Calculated properties

According to MACE-MPA-0+D3(BJ) (machine-learned potential), CaAl2SnO6 in P-3m1 has a GH of 49.72 GPa, a VRH Young's modulus of 135.0 GPa, an elastic stiffness constant C11 of 223.1 GPa, an elastic stiffness constant C12 of 113.8 GPa, an elastic stiffness constant C13 of 147.2 GPa and an elastic stiffness constant C33 of 164.4 GPa.

According to PET-MAD-S 1.6+D3(BJ) (machine-learned potential), Sr2MgCl6 in C2/m has a GH of 16.03 GPa, a VRH Young's modulus of 40.79 GPa and a Voigt-Reuss-Hill Poisson ratio ν_VRH of 0.272.

At the SevenNet-0 (machine-learned potential) level, Pb2LiCuS2F2 in P-4m2 shows a GH of 20.26 GPa, a VRH Young's modulus of 54.15 GPa, an elastic stiffness constant C11 of 88.70 GPa, an elastic stiffness constant C12 of 38.89 GPa, an elastic stiffness constant C13 of 42.63 GPa and an elastic stiffness constant C33 of 72.63 GPa.

According to rigid-ion Morse (force field), Ca2ZnO3 in P-3m1 has a GH of 54.47 GPa, a VRH Young's modulus of 143.6 GPa, an elastic stiffness constant C11 of 178.7 GPa, an elastic stiffness constant C12 of 112.0 GPa, an elastic stiffness constant C13 of 92.94 GPa and an elastic stiffness constant C33 of 232.8 GPa.

According to BLYP, TiMnIrSn in F-43m has a GH of 77.68 GPa, a VRH Young's modulus of 203.2 GPa, an elastic stiffness constant C11 of 277.1 GPa, an elastic stiffness constant C12 of 125.6 GPa and an elastic stiffness constant C44 of 79.02 GPa.

According to HISS, BaAuP in I-4m2 has a GH of 32.56 GPa, a VRH Young's modulus of 83.50 GPa, an elastic stiffness constant C11 of 108.2 GPa, an elastic stiffness constant C12 of 43.18 GPa, an elastic stiffness constant C13 of 34.23 GPa and an elastic stiffness constant C33 of 136.5 GPa.

According to MACE-MPA-0 (machine-learned potential), Nb3Ni4 in I4/mmm has a GH of 56.81 GPa, a VRH Young's modulus of 152.3 GPa, an elastic stiffness constant C11 of 182.1 GPa, an elastic stiffness constant C12 of 151.3 GPa, an elastic stiffness constant C13 of 124.8 GPa and an elastic stiffness constant C33 of 279.7 GPa.

According to vdW-DF2, Ga2SSeTe in Cm has a GH of 14.91 GPa, a VRH Young's modulus of 37.42 GPa, a Voigt-Reuss-Hill Poisson ratio ν_VRH of 0.255, a polycrystalline P-wave velocity of 3.264 km/s, a polycrystalline transverse sound velocity of 1.872 km/s and a Debye characteristic temperature from elastic data of 200.3 K.

According to PET-OMAD-S (machine-learned potential), GaAl4AsSb4 in R3m has a GH of 28.93 GPa, a VRH Young's modulus of 73.27 GPa, an elastic stiffness constant C11 of 94.97 GPa, an elastic stiffness constant C12 of 31.84 GPa, an elastic stiffness constant C13 of 28.23 GPa and an elastic stiffness constant C33 of 103.5 GPa.

At the PET-OMat-S (machine-learned potential) level, Co6PdPt3Ni4 in P1 shows a GH of 86.45 GPa, a VRH Young's modulus of 220.9 GPa, a Voigt-Reuss-Hill Poisson ratio ν_VRH of 0.278, a polycrystalline P-wave velocity of 4.770 km/s, a polycrystalline transverse sound velocity of 2.646 km/s and a Debye characteristic temperature from elastic data of 380.2 K.

According to MACE-MPA-0 (machine-learned potential), VHg in R-3m (remark: not the ground state) has a GH of 30.23 GPa, a VRH Young's modulus of 82.58 GPa, a total-energy difference E − E_P21/m of 265.2 meV atom⁻¹, a Voigt-Reuss-Hill Poisson ratio ν_VRH of 0.366, a polycrystalline P-wave velocity of 3.478 km/s and a polycrystalline transverse sound velocity of 1.599 km/s.

According to PET-OMat-S (machine-learned potential), TaCoSi in F-43m has a GH of 97.11 GPa, a VRH Young's modulus of 249.4 GPa, a total-energy difference E − E_Pnma of 105.3 meV atom⁻¹, a Voigt-Reuss-Hill Poisson ratio ν_VRH of 0.284, a polycrystalline P-wave velocity of 5.678 km/s and a polycrystalline transverse sound velocity of 3.119 km/s.

According to PET-OMat-S+D3(BJ) (machine-learned potential), ordered In0.8Al0.2N in Cm has a GH of 62.80 GPa, a VRH Young's modulus of 163.5 GPa, a Voigt-Reuss-Hill Poisson ratio ν_VRH of 0.301, a Vickers hardness predicted by an empirical model of 9.483 GPa, a polycrystalline P-wave velocity of 5.893 km/s and a polycrystalline transverse sound velocity of 3.142 km/s.

At the r2SCAN meta-GGA level, Cu2ZnIn2Se5 in Cm shows a GH of 24.40 GPa, a VRH Young's modulus of 64.66 GPa, a Voigt-Reuss-Hill Poisson ratio ν_VRH of 0.325, a polycrystalline P-wave velocity of 4.100 km/s, a polycrystalline transverse sound velocity of 2.087 km/s and a Debye characteristic temperature from elastic data of 240.7 K.

At the MACE-MPA-0 (machine-learned potential) level, Cs2PtBi2 in Cmcm shows a GH of 7.62 GPa, a VRH Young's modulus of 19.94 GPa, a Voigt-Reuss-Hill Poisson ratio ν_VRH of 0.308, a polycrystalline P-wave velocity of 2.010 km/s, a polycrystalline transverse sound velocity of 1.058 km/s and a Debye characteristic temperature from elastic data of 100.7 K.

At the PET-OMat-S (machine-learned potential) level, InAl2GaP3Sb in Imm2 shows a GH of 35.03 GPa, a VRH Young's modulus of 88.49 GPa, a maximum phonon frequency at Γ (simulation cell) of 412.2 cm⁻¹, a ΔE vs. Pm order of -0.848 meV atom⁻¹, a Voigt-Reuss-Hill Poisson ratio ν_VRH of 0.263 and a Vickers hardness predicted by an empirical model of 5.289 GPa.

According to MACE-MPA-0 (machine-learned potential), CuSnCl3 in Pm has a GH of 4.90 GPa, a VRH Young's modulus of 12.55 GPa, a Voigt-Reuss-Hill Poisson ratio ν_VRH of 0.279, a polycrystalline P-wave velocity of 2.241 km/s, a polycrystalline transverse sound velocity of 1.240 km/s and a Debye characteristic temperature from elastic data of 132.3 K.

According to MACE-MPA-0 (machine-learned potential), lanthanum chromate(V) (LaCrO4) in C2/c has a GH of 39.54 GPa, a VRH Young's modulus of 106.8 GPa, a Voigt-Reuss-Hill Poisson ratio ν_VRH of 0.350, a polycrystalline P-wave velocity of 5.795 km/s, a polycrystalline transverse sound velocity of 2.780 km/s and a Debye characteristic temperature from elastic data of 388.1 K.

At the MACE-MPA-0 (machine-learned potential) level, Cs2NaVI6 in P-3m1 shows a GH of 4.88 GPa, a VRH Young's modulus of 12.16 GPa, an elastic stiffness constant C11 of 18.15 GPa, an elastic stiffness constant C12 of 6.18 GPa, an elastic stiffness constant C13 of 1.55 GPa and an elastic stiffness constant C33 of 17.34 GPa.

According to PET-OMAD-S (machine-learned potential), Y2Pt3PdSn2 in P3m1 (at the lattice parameters of Y2Pt3PdGa2) has a GH of 63.01 GPa, a VRH Young's modulus of 170.2 GPa, an elastic stiffness constant C11 of 302.1 GPa, an elastic stiffness constant C12 of 197.1 GPa, an elastic stiffness constant C13 of 131.5 GPa and an elastic stiffness constant C33 of 230.3 GPa.

According to LDA+U, Cs2LiRhF6 in P-3m1 has a GH of 16.38 GPa, a VRH Young's modulus of 43.45 GPa, an elastic stiffness constant C11 of 70.40 GPa, an elastic stiffness constant C12 of 32.96 GPa and an elastic stiffness constant C13 of 20.26 GPa.

At the PET-MAD-S 1.6 (machine-learned potential) level, SrMg5Te6 in C2/m shows a GH of 27.43 GPa, a VRH Young's modulus of 68.23 GPa, a Voigt-Reuss-Hill Poisson ratio ν_VRH of 0.244, a polycrystalline P-wave velocity of 4.110 km/s, a polycrystalline transverse sound velocity of 2.393 km/s and a Debye characteristic temperature from elastic data of 259.8 K.

According to PET-OMAD-S (machine-learned potential), Ga6Al2P5Sb3 in R3m has a GH of 33.62 GPa, a VRH Young's modulus of 86.00 GPa, an elastic stiffness constant C11 of 110.8 GPa, an elastic stiffness constant C12 of 42.18 GPa, an elastic stiffness constant C13 of 36.46 GPa and an elastic stiffness constant C33 of 133.5 GPa.

At the EAM (force field) level, Fe7Ni in Pmmm shows a GH of 77.08 GPa, a VRH Young's modulus of 203.9 GPa, a Voigt-Reuss-Hill Poisson ratio ν_VRH of 0.323, a polycrystalline P-wave velocity of 6.011 km/s, a polycrystalline transverse sound velocity of 3.076 km/s and a Debye characteristic temperature from elastic data of 455.1 K.